crystal & space group & system & functional & remark & result \\
\hline
InGaAsSb & R3m & +2% biaxial strain in (0001), no Poisson relaxation & PBE+D3(BJ) & - & density of states within about 0.2 eV of the Fermi level 0.093 states/eV per atom \\
SiGe & Imm2 & on the lattice of SiSn & GFN1-xTB (tight binding) & - & bulk modulus 51 GPa \\
CdMgTe$_{2}$ & P3m1 & +1.6% biaxial strain in (0001), no Poisson relaxation & PBEsol & without LO-TO splitting & top optical phonon 234 cm-1 \\
Cs$_{2}$AgYCl$_{6}$ & Fm$\bar{3}$m & under uniaxial strain of +4.5% in the [001] direction & r2SCAN & - & hole mass (harmonic mean over directions) 0.871 m_e \\